Calculated properties

* InMg3Sn (P21/m): r²SCAN formation energy per atom -0.06 eV per atom
* Pd6Cu5As (Immm): r²SCAN mean imaginary part of the interband dielectric function from 800 to 2500 nm 41
* Ge2Rh5Si (Pbam): r²SCAN resistivity–mean free path product along the worst axis 28.9 ×10⁻¹⁶ Ω m²
* Cl10Cs4Pb3 (I4/mmm): r2SCAN+rVV10 volume per atom 36.6 Å³/atom
* Al3FeHf2 (R-3m): r²SCAN bulk modulus B0 132 GPa
* K2O4PdPt (Amm2): HSE calculated electronic band gap 1.59 eV
* Mo2S3 (P21/m): HSE maximum magnitude of the atomic-sphere moment μ(Mo) 0.13 μ_B
* CuO3Ta (Pnma): r²SCAN dNN(Cu–O) 1.96 Å, dNN(Ta–O) 1.99 Å
* Ge6TaTi2 (C222): r²SCAN C44 93.1 GPa, C55 95.6 GPa, C66 116 GPa
* In12La3Ti (P4/mmm): r²SCAN C11 87.6 GPa, C12 35.4 GPa, C13 41.2 GPa, C33 87.2 GPa, C44 31.6 GPa, C66 27.9 GPa
* Ag2Fe2O5Se2Sr3 (I4/mmm): r²SCAN Néel temperature TN 567 K, mean-field critical temperature 1330 K, Weiss temperature θW -1570 K, magnon bandwidth 140 meV, maximum spin-wave velocity 48 km/s
* ordered W0.5Mo0.5Te0.5Se1.5 (P3m1): r2SCAN+rVV10 shear modulus μ 35.4 GPa, elastic modulus 85.4 GPa, Poisson's ratio σ 0.21, density 8.17 g/cm³, incompressibility K 38.0 GPa, universal elastic anisotropy (AU) 3.6